Computed values

r²SCAN predicts that Ni6CuGe (space group P-6m2) has an electronic density of states near the Fermi level (within about 0.4 eV) of 0.943 states/eV per atom, a spin polarisation of the electronic states near the Fermi level of -52.70 % and a maximum local spin moment of 0.418 μ_B.
r²SCAN+SOC gives the neutral V_C defect in Zr4AuSnC2 (space group P-6m2) (32 atoms per supercell) an electronic density of states near the Fermi level (within about 0.4 eV) of 0.516 states/eV per atom.
rMGGAC predicts that the Ge_C defect (site 3 of 8) in Ta3Si5C8 (space group P3m1) (Ge doping level: 12.5%) has an electronic density of states near the Fermi level (within about 0.4 eV) of 0.289 states/eV per atom.
OFR2 predicts that a neutral Pd-on-Ta antisite in TaPdZn2 (space group P4/mmm) (32-atom cell) has an electronic density of states near the Fermi level (within about 0.4 eV) of 0.478 states/eV per atom.